Computed values

[SevenNet-l3i5 (machine-learned potential)] rhombohedral BaPdInGa (R3m, no. 160) (remark: without LO-TO splitting): highest zone-center phonon = 160 cm-1
[HISS] tetragonal Ag3CuAl3(1 1 0) slab (I4mm, no. 107), 8.4-Å-thick slab (remark: doubtful: it includes the strain energy of another functional's geometry): surface energy = 0.96 J/m2
[r2SCAN+D3(BJ)] orthorhombic V3Cu(1 0 0) slab (Cmmm, no. 65), 9.2-Å-thick slab: surface energy = 3.22 J/m2
[DFT-HSE06] tetragonal Y2ScCu3(1 0 1) slab (P4/mmm, no. 123), 12.7-Å-thick slab: theoretical band gap = 0.00 eV
[r2SCAN+SOC] RuRh2NiAl4 (P4mm), neutral Rh vacancy (8-fold site), 32-atom cell: density of states within about 0.4 eV of the Fermi level = 0.334 states/eV per atom
[r2SCAN+D3(BJ)-ATM] tetragonal KNa2VO4 (I-42m, no. 121), substitutional Ba impurity at the Na site (Ba_Na), 1 in every 8 substituted: substitution energy = -0.03 eV
[PET-MAD-S 1.6 (machine-learned potential)] cubic Ca6YSe8 (Fm-3m, no. 225), neutral interstitial H (H_i), supercell size: 30 atoms, reference: pure elements: formation energy = -0.38 eV
[SevenNet-l3i5+D3(BJ) (machine-learned potential)] MgGa2SnAs4 (I-42m): elastic constant C44 = 22.41 GPa, Poisson's ratio (Hill average) = 0.351, longitudinal speed of sound in a polycrystal = 4.107 km/s, transverse speed of sound in a polycrystal = 1.970 km/s, elastic Debye temperature = 224.7 K
[DFT-PBEsol] V8Ru (I4/mmm): density of states within about 0.2 eV of the Fermi level = 1.221 states/eV per atom
[r2SCAN+D3(BJ)] orthorhombic Nb3VS8 (Imm2, no. 44): mean distance from V to its 6 nearest neighbours = 2.406 Å
[rMS-RPBEl] cubic BaNbO3, substitutional Na impurity at the Nb site (Na_Nb), 1 in every 8 substituted (remark: doubtful: it includes the strain energy of another functional's geometry): substitution energy = 0.02 eV
[vdW-DF-cx] TaSn2S4Se2 (Cm), sheet, 2 layers (remark: doubtful): work function = 5.55 eV